{"compound": "CH₃C(O)CC(CH₃)O on Al/Rh-terminated RhAl(110)", "method": "rev-vdW-DF2", "shortest bond from adsorbate O to surface Al [Å]": 1.86, "shortest bond from adsorbate C to surface Rh [Å]": 2.25, "longest C-C bond length within the adsorbate [Å]": 1.50, "C-O bond length within the adsorbate [Å]": 1.30}
{"compound": "the reaction Al(CH3)2Cl* → Al(CH3)2* + Cl* on Rh(211)", "method": "optB88-vdW//rev-vdW-DF2", "remark": "this method puts whole depositions too far uphill", "reaction energy (each species adsorbed separately) [eV]": -0.43}
{"compound": "subsurface interstitial H under the Ir(111) surface", "system": "the most weakly bound atom of an adsorbed layer of 15.5 H atoms/nm² (9 per cell), with the others left on the surface, most stable site 2.15 to 4.3 Å deep", "method": "BEEF-vdW on rescaled rev-vdW-DF2 geometries", "remark": "the same calculation in rev-vdW-DF2 missed its lab check on pure metals", "energy relative to H on the surface [eV]": 1.28}
{"compound": "gas-phase dissociative electron attachment e⁻ + GeCl2(OMe) → GeCl2 + OCH3⁻", "method": "CCSD(T)//ωB97X-D3(BJ)", "remark": "not checked against measurements", "thermochemical threshold energy at 0 K [eV]": 0.21}
{"compound": "reaction NiCp(NO)* → Ni(cyclo[CCHCHCHCH])(NO)* + H* on Ni(111)", "method": "harmonic transition-state theory on optB88-vdW//rev-vdW-DF2", "remark": "the same calculation in rev-vdW-DF2 missed its lab check on barriers", "log10 of the forward rate constant in s⁻¹ (200 °C)": 5.0, "log10 of the forward rate constant in s⁻¹ (300 °C)": 6.4, "log10 of the forward rate constant in s⁻¹ (400 °C)": 7.4, "log10 of the reaction probability per collision from the gas (300 °C)": 0.0}
{"compound": "H-covered (0001) surface of 4H-SiC with steps one bilayer high", "system": "band of the bend of SiH bonded to three C (2 modes per cell) at the reacting site before the step H* + H* → H2(g) (at an atom of a step's edge and the lower terrace's nearest (C-H and Si-H); with very narrow terraces), computational cell 2.6 nm² in area", "method": "r2SCAN+rVV10", "remark": "not checked against measurements; less sure, as it couples to atoms that were held", "infrared intensity (per cell, field normal to the surface) [km/mol]": 0.1}
{"compound": "amorphous SiO₂ with 4.1 OH/nm²", "system": "reaction [C11H19O2]* + Mo(CO)6 → [C11H19O2]Mo(CO)5* + CO at a full inhibitor layer of 2,2,6,6-tetramethyl-3,5-heptanedione (enol) (bound by Hthd + OH* → C11H19O2* + H2O; 1.4 per nm²), less one molecule per cell,, cell footprint 1.45 nm², gas pressure set to 10 Pa", "method": "transition-state theory on optB88-vdW//r2SCAN+rVV10", "remark": "not checked against measurements; from a constrained structure, not a true saddle; one patch of a glass that a learned potential made; the slab has a lower form; with estimated vibrations", "log10 of the rate constant of the reaction from the adsorbed state in s⁻¹ (250 °C)": -14.6}
{"compound": "monoclinic IGZO", "space_group": "No. 10", "system": "pair made of a gallium vacancy and a hafnium atom occupying an indium lattice site (VGa–HfIn), ordered-cation model, ground-state structure for each q", "method": "hybrid DFT (HSE06)", "remark": "not checked against measurements", "change in formation energy at a hydrostatic volume change of -1.5% (charge -2, Fermi level at the valence band top) [meV]": 16, "change in formation energy at a hydrostatic volume change of +1.5% (charge -2, Fermi level at the valence band top) [meV]": -56, "change in formation energy at -2% biaxial strain in the (001) plane (charge -2, Fermi level at the valence band top) [meV]": 379, "change in formation energy at +2% biaxial strain in the (001) plane (charge -2, Fermi level at the valence band top) [meV]": -508, "change in formation energy at -1% strain under uniaxial stress along [100] (charge -2, Fermi level at the valence band top) [meV]": 28, "change in formation energy at +1% strain under uniaxial stress along [100] (charge -2, Fermi level at the valence band top) [meV]": -36}